Computed values

| Formula | Space group | Theory | Remark | PbZr₃O₇–PbHf₃O₇ mixing energy (P21/m endmembers as reference) [meV/atom] |
|---|---|---|---|---|
| Pb₂Hf₅ZrO₁₄ | Pm, no. 6 | LAK | doubtful: it includes the strain energy of another functional's geometry | -0.282 |